DFT results

a free-standing (111) film of 6 cation layers cut from monoclinic (P21/c) ZrO2, bare, doped with 1 Ge for Zr per 49 Å² cell, dopants in the outermost cation layer | r2SCAN+rVV10 (remark: not checked against measurements; includes a lasting rearrangement of the host) | ⟨ECoN⟩ of Ge: 3.8 | average Ge–ligand distance in the first coordination shell: 1.777 angstrom | average atoms-in-molecules (AIM) charge on germanium: 2.38 e | average change in bond vectors far from the dopants: 0.02 angstrom